Calculated properties

* C segregant at the coincidence interface between Ir(111) and β-Si3N4(0001), one impurity atom per 1.60 nm², near-coincidence match of 25:3 surface cells, in-plane rotation 30°, misfit accommodated by straining Si3N4 3.2% and 3.2%: RPBE (remark: not checked against measurements; an idealized interface, with no sites tried inside the Si3N4; may include a gain of the host's own) segregation energy at the most stable site, relative to an interstitial site in bulk Ir (negative = favorable segregation) -2.85 eV